Calculated properties

nitrogen substituting for oxygen in amorphous InGaZnO₄, E_F = E_CBM, chemical potentials from ½N₂ and ½O₂, O site with bonds of 1.89 Å to Ga, 2.07 and 2.15 Å to Zn and 2.13 Å to In before substitution | HSE06 (relaxed in HSE06) (remark: a learned potential made the glass; not checked against measurements, and a related check on crystals missed; one site in one model) | E_form, charge state +1 5.31 eV | E_form, charge state 0 4.65 eV | E_form, charge state -1 4.00 eV
H(ads) on Mo(110) with an existing C₆H₆ coverage of 2.3 nm⁻², 1.75 nm² of surface per periodic cell | optB88-vdW//rev-vdW-DF2 (remark: the same calculation in rev-vdW-DF2 missed its lab check on clean surfaces) | ΔE_f (vs. H₂(g)) -0.65 eV